| crystal | symmetry | case | method | result |
|---|---|---|---|---|
| alpha-Al2O3 | R-3c | Hf(Al)–N(O) pair, charge +1, spin 1/2, about C1 symmetry, nucleus: O with 4 Al at 1.85 to 2.02 Å, 2.62 Å from the atom with the most spin | DD-PBE0 on HSE06 geometries | a_iso(¹⁷O) -16.4 MHz; anisotropic ¹⁷O hyperfine coupling constant b (A∥ = a + 2b) -7.47 MHz; ¹⁷O CQ 2.31 MHz; Voronoi atomic spin population ρ 0.042 electrons |
| monoclinic HfO2 | P21/c | Nb on Hf's site next to Sc on Hf's site, charge -1, spin 1/2, about C1 symmetry, nucleus: O with 1 Nb at 2.04 Å and 2 Hf at 2.04 to 2.14 Å, 2.04 Å from the atom with the most spin | HSE06 hybrid DFT | a_iso(¹⁷O) 2.36 MHz; anisotropic ¹⁷O hyperfine coupling constant b (A∥ = a + 2b) -3.71 MHz; ¹⁷O CQ -1.49 MHz; asymmetry parameter of the electric-field-gradient (EFG) tensor 0.79; Voronoi atomic spin population ρ 0.030 electrons; p contribution to the site's PAW-sphere spin magnetisation 0.005 electrons |